Calculated properties

crystal  system  method  remark  shortest bond length Sr-O [Å]  longest bond length Sr-O [Å]
bare tetragonal SrTiO3(001), SrO-ended  surface Sr atom (bonded to 8 O; 0.2 Å below the surface's top heavy atom; one of 8 alike)  r²SCAN+rVV10  the real surface's full reconstruction is left out  2.56  2.76